DFT results

According to LAK ΔSCF on r2SCAN geometries, an O atom (neighbours Ga at 1.86 Å (which has 4 O), Ga at 1.90 Å (5 O), Ga at 2.04 Å (5 O); 3.81 Å from the defect) at an O vacancy (charge 0; the missing O was bonded to 3 Ga; nearest metals Ga at 1.4 Å, Ga at 1.6 Å, Ga at 2.3 Å, Zn at 3.2 Å and Ga at 3.3 Å) in amorphous Ga-Zn-O with Ga:Zn = 2:1 (remark: not checked against measurements; a learned potential made the glass) has a ΔEB(O 1s) with respect to the pristine-film O average of -0.09 eV.
At the HISS level, interstitial F in monoclinic HfO2 in P21/c (net spin 2 μB at charge +1 and 1 μB at charge 0, in a metastable form at charge +1) (remark: the same atoms are lower as another defect; from an extrapolated curve; such values missed their lab check) shows a structural relaxation energy of the q = +1 state from the atomic positions of the q = 0 state of 1.31 eV and a Huang–Rhys S of the final charge state +1 after a vertical transition at the geometry of charge state 0 of 43.